Computed values

Formula  Space group  System  Method  Remark  Result
•N≡Ga3 dangling bond with the N replaced by Se, near the interface of Si3N4 on polar-face GaN  -  distance from interface 2 1.1 Å, within GaN, (000-1) N-face in contact with Si3N4  DFT (r2SCAN)  one site in one model; a metastable level in HSE06; the defect moves or rebonds away from this site; the carrier is trapped on other atoms nearby; its depth differs with its charge; the same calculation in HSE06 missed its lab check  thermodynamic charge-state transition energy (+2/+1) from the valence band top of GaN 0.87 eV
CuCl2 (001)  -  reaction Cu(SMe2)2* + 2 Cl* → Cu vacancy + CuCl2(SMe2)2(g) at a top Cu atom (originally bonded to 4 Cl), surface area of 1.67 nm² per cell  rev-vdW-DF2//r²SCAN+rVV10  not checked against measurements; a lower magnetic state may exist; a state may be metastable; its electronic state is in doubt  desorption energy (E_des) of the etch product 1.85 eV
zinc blende BN  -  Ti in an interstitial position (Ti_i), neutral charge state, defect density 1×10²⁰ cm⁻³  r²SCAN + T-matrix and Boltzmann transport  this method missed its lab check  lattice thermal conductivity κ_L at 300 K with the defect modeled as a massless force-constant perturbation 333 W m-1 K-1
C-type Y2O3  -  Ge dopant on an Y site (GeY), Y site surrounded by 6 O atoms averaging 2.28 Å away, m_tot(q = 0) = 1 μB, m_tot(q = -1) = 0 μB  hybrid DFT (HSE06)  one charge is never the lowest (negative U); such energies were too low in their lab check  photon energy of vertical emission on electron capture at charge 0, if radiative 0.99 eV; vertical optical ionization energy, electron to the conduction band, initial charge state -1 4.00 eV
OH-terminated α-Al2O3(0001) with a bridging-OH coverage of 15.3 per nm²  -  reaction O-AlEt2* + OH → O-AlEt(OH)* + Et (ligand's substitution by a radical; following O-H* + AlEt3 → O-AlEt2* + C2H6; the grafted Al is bonded to one O and one OH of the surface), A = 1.37 nm² per surface cell  HSE06-D3(BJ)//r²SCAN+rVV10  not checked against measurements; an electron probably moves on adsorption; the surface has already gained unpaired spins  adsorption energy prior to reaction, negative for binding -1.96 eV
reaction Al(CH3CH(CH2)CH3)3(g) + Ru(chd)(CO)3(g) → RuAl(s) + chd(g) + 3 CH3C(CH2)CH3(g) + 3 CO(g) + 3/2 H2(g)  -  chd: 1,3-cyclohexadiene  optB88-vdW//rev-vdW-DF2  this method missed its lab check, putting depositions too far uphill  electronic reaction energy ΔE_r 3.63 eV; Δ_rG at 200 °C, p_i = 1 bar for every gas -1.54 eV; Δ_rG at 300 °C, p_i = 1 bar for every gas -2.48 eV; Δ_rG at 400 °C, p_i = 1 bar for every gas -3.42 eV
an As vacancy near the interface of Al2O3 on As-terminated GaAs(001)  -  9.4 Å into the GaAs from interface 1, the upper As-terminated (001) face of GaAs against Al2O3, at a site bonded to 4 Ga  hybrid DFT (HSE06)  one site in one model; a metastable level; this method missed its lab check  thermodynamic charge-state transition energy (+3/+2) from the valence band top of GaAs 0.12 eV; E_CBM(GaAs) − ε(+3/+2) 1.13 eV; thermodynamic charge-state transition energy (+3/+2) measured from the valence band top of amorphous Al2O3 4.04 eV; E_C − E_t (+3/+2, a-Al2O3) 1.40 eV; thermodynamic charge-state transition energy (+1/0) from the valence band top of GaAs 0.76 eV; E_CBM(GaAs) − ε(+1/0) 0.49 eV
the reaction MoCl4* + SiCl3* → MoCl3* + SiCl4* on Si-terminated Mo5Si3(110)  -  -  harmonic transition-state theory on r²SCAN+rVV10//rev-vdW-DF2  the same calculation in rev-vdW-DF2 missed its lab check on barriers; close to its periodic image, so may depend on the cell's size; the barrier may be far too high, as the path may not begin at the reactant's lowest pose; the path's real top is probably higher; only an estimate, as no saddle converged  log10 of the backward rate constant in site⁻¹ s⁻¹ at 300 °C and unit coverages -4.6
solid Ni(C14H20Si2) (C14H20Si2 has SMILES C[Si](C)(c1ccc[cH-]1)[Si](C)(C)[c-]1cccc1)  -  molecular crystal, space group P21/c, 8 formula units per primitive cell  r²SCAN-D4//rev-vdW-DF2  the same calculation in rev-vdW-DF2 missed its lab check on differences between like compounds  magnitude of the static lattice energy (vibrations neglected) 101.6 kJ mol⁻¹; ΔH_subl at 298 K (est., static energy less 2RT) 96.7 kJ mol⁻¹; ΔE_disp (D4 part of the static sublimation energy) 67.0 kJ mol⁻¹
Rh(EtCp)(chd)/H2O thermal ALD process for Rh on Rh(100)  -  doses: 10 Pa for 2 s then 100 Pa for 10 s, with 5 s purges, chd: 1,3-cyclohexadiene  a mean-field microkinetic model on optB88-vdW//rev-vdW-DF2 (worse than guessing on published processes)  this model missed its lab check; the model has no sink for the precursor's carbon, so any that stays limits growth; saturation is unsure, as dense layers rebuild the surface; no growth of Rh, with solid C favoured; that may be false, as this functional puts deposition too far uphill  net Rh atom uptake per ALD cycle at 100 °C 0.00 atoms/nm²; net Rh atom uptake per ALD cycle at 200 °C 0.00 atoms/nm²
AlEt3 adsorbed on α-cristobalite SiO2(101) with 4.9 F per nm²  -  not dissociated, surface concentration 0.61E14 cm-2  r²SCAN+rVV10  -  E_def(surface) 0.04 eV; adsorbate deformation energy 0.07 eV; interaction energy between the deformed adsorbate and the deformed surface -0.80 eV; non-local van der Waals contribution to the adsorption energy -0.38 eV
amorphous LaAlO3 network  -  one N2 molecule, at the minimum-energy site of one simulation cell, centre 2.43 Å from the closest atom of the guest-free glass, closest contact N···O = 2.57 Å  PBE0-D3(BJ) on r²SCAN+rVV10 geometries  not checked against measurements; a learned potential made the glass; bonds of the glass change  solution energy (relative to the free gas, negative if bound) 1.10 eV
heavily zinc-doped 3C-SiC (F-43m, doping concentration 1.5×10²¹ cm⁻³, 3.12% C-site substitution)  -  periodically repeated neutral dopants, lattice constants fixed at the undoped r2SCAN values, no SOC  LAK on r²SCAN geometries  not checked against measurements; the valence band edge is ill-defined  theoretical mean energy of the second-lowest minority-spin Zn p level in the gap (above the valence band edge) 2.11 eV; theoretical bottom of the second-lowest minority-spin Zn p level in the gap (above the valence band edge) 2.02 eV; theoretical top of the second-lowest minority-spin Zn p level in the gap (above the valence band edge) 2.24 eV; filling of the second-lowest minority-spin Zn p level in the gap 1.0 %; share on Zn of the second-lowest minority-spin Zn p level in the gap 28 %
interstitial O near the SiO2/Al0.25Ga0.75N interfaces on both polar faces  -  0.4 Å into the amorphous SiO2 from interface 2, the N face, (000-1), of Al0.25Ga0.75N against SiO2, bonded to 1 N + 1 Si at charge +1, bonded to 1 Al + 1 Ga + 1 Si at charge -2  hybrid DFT (HSE06)  one site in one model  net spin moment, q = -2 0.00 Bohr magnetons; O–Si bond length, the shortest bond of the O atom, in charge state -2 1.670 Å; IAO-based partial atomic charge on O at total charge -2 -0.88 e
amorphous InGaO_x (In/Ga = 3/1)  -  Ga atom (bonded to 4 O; to 5 O without the defect; 3.59 Å from the defect) at an O vacancy (charge +2; the missing O was bonded to 2 In and 2 Ga; nearest metals Ga at 2.2 Å, Ga at 2.3 Å, In at 2.3 Å, In at 2.4 Å and Ga at 3.6 Å)  DFT (r2SCAN)  not checked against measurements; a learned potential made the glass; without the cell's charged background, about 0.2 eV higher per unit of positive charge; with the core hole its sign may differ  initial-state gallium 1s core-electron binding energy minus its mean value in the film without defects 0.05 eV; initial-state Ga 1s core-level binding energy shift relative to the same atom in the defect-free structure 0.09 eV
gaseous H2CN  -  name: methaniminyl radical  G0W0@ωB97X-D3(BJ)//ωB97X-D3(BJ)  not checked against measurements  binding energy of occupied level 1 counted down from the HOMO, degenerate levels counted once 10.8 eV; binding energy of occupied level 2 counted down from the HOMO, degenerate levels counted once 12.8 eV; binding energy of occupied level 3 counted down from the HOMO, degenerate levels counted once 13.2 eV; binding energy of occupied level 4 counted down from the HOMO, degenerate levels counted once 13.4 eV; binding energy of occupied level 5 counted down from the HOMO, degenerate levels counted once 14.3 eV; binding energy of occupied level 6 counted down from the HOMO, degenerate levels counted once 16.5 eV
tetragonal SrTiO3  I4/mcm  Tc dopant on a Ti site (TcTi), charge -1, spin 1, about C2h symmetry, nucleus: O with 1 Ti at 1.86 Å, 1 Tc at 2.02 Å and 4 Sr at 2.75 to 2.80 Å, 2.02 Å from the atom with the most spin, mean of 2 alike  r²SCAN on HSE06 geometries  some of the distortion may be the host's own; in a test radical the isotropic part was over 25% off the all-electron value  isotropic part of the ¹⁷O hyperfine tensor -2.35 MHz; uniaxial hyperfine constant b of the oxygen-17 nucleus (A∥ = a + 2b) 2.05 MHz
zb AlN with 4.17% anion substitution by P  -  Al48P2N46 supercell, zero stress  DFT (r2SCAN)  not checked against measurements  unit-cell edge length a 4.415 Å
N1 Ti1  Fm-3m  Be impurity, rich limits from the elemental reference phases or the onset of spontaneous vacancy formation, neglecting secondary compound phases  RPBE on r²SCAN geometries  the same calculation in r2SCAN missed its lab check  equilibrium activation energy for diffusion by the Ti vacancy mechanism, relative to its most stable site (Ti-rich limit) 4.41 eV; activation energy for N-vacancy-mediated diffusion at equilibrium under Ti-rich conditions, referenced to the most stable site 2.78 eV; activation energy for Ti-vacancy-mediated diffusion at equilibrium under N-rich conditions, referenced to the most stable site 2.65 eV; equilibrium activation energy for diffusion by the N vacancy mechanism, relative to its most stable site (N-rich limit) 8.07 eV
amorphous InGaZnO4 (cooled at 3 K/ps)  -  O atom (neighbours Ga at 1.86 Å (which has 4 O), Ga at 1.89 Å (4 O), In at 2.17 Å (4 O); 2.4 Å from the defect) at an O vacancy (charge 0; the missing O was bonded to 2 In and 1 Ga; nearest metals In at 1.4 Å, In at 2.3 Å, Ga at 2.4 Å, In at 3.1 Å and Zn at 3.2 Å)  HSE06 on r²SCAN geometries  such values missed their lab check; a learned potential made the glass  nuclear quadrupole coupling constant C_Q of ¹⁷O 4.55 MHz; electric-field-gradient (EFG) asymmetry η 0.45
Pca2_1 Hf0.5Zr0.5O2 (010) slab in vacuum (6 cation layers)  -  polar axis c, Hf and Zr in alternate planes, 2×1 cell, bare, doped with 1 Si for Hf per 53 Å² cell, dopants in the second cation layer  r²SCAN+rVV10  not checked against measurements  average bond-vector distortion on doping, cation layer 1 counted from the dopant side 0.23 Å; average bond-vector distortion on doping, cation layer 2 counted from the dopant side 0.37 Å; average bond-vector distortion on doping, cation layer 3 counted from the dopant side 0.17 Å; average bond-vector distortion on doping, cation layer 4 counted from the dopant side 0.07 Å; average bond-vector distortion on doping, cation layer 5 counted from the dopant side 0.03 Å; average bond-vector distortion on doping, cation layer 6 counted from the dopant side 0.01 Å
wurtzite AlN  -  defect pair of an Y dopant on an Al site and a Hf dopant on an Al site (YAl–HfAl), q = 0, S = 1/2, approximately C1 symmetry  DD-PBE0 on HSE06 geometries  -  sum of Al atomic spin populations 0.18 electrons; sum of Hf atomic spin populations 0.31 electrons; sum of N atomic spin populations 0.29 electrons; sum of Y atomic spin populations 0.22 electrons
HfO2/SiO2/Si0.75Ge0.25(001) (channel strained to Si)  -  Si atom (bonded to 1 O at 1.62 Å, 1 F at 1.64 Å and 2 Si at 2.34 to 2.38 Å; bonded to the added F; 0.4 Å into the Si0.75Ge0.25 from the Si0.75Ge0.25/SiO2 interface at the channel's upper face) at an O vacancy with added 2 F (charge 0; 0.2 Å into the Si0.75Ge0.25 from the Si0.75Ge0.25/SiO2 interface at the channel's upper face) in a stack  r²SCAN ΔSCF on HSE06 geometries  atoms' shifts narrowly missed their lab check; one small model of the interface; the alloy is an ordered stand-in; the frozen core made Si's shifts 12% too large in test molecules  Si 2p binding energy shift referenced to the average in the interior of defect-free Si0.75Ge0.25 2.27 eV
nitrogen diffusion from below toward the W(110) surface  -  θ_N = 10.5 nm⁻² (6 atoms/cell), least-bound atom, IS: lowest minimum at depth 2.15–4.3 Å, FS: lowest subsurface minimum at depth ≤ 2.15 Å, rest of the adlayer still adsorbed  BEEF-vdW on rescaled rev-vdW-DF2 geometries  not checked against measurements  overall activation energy (no ZPE) 1.20 eV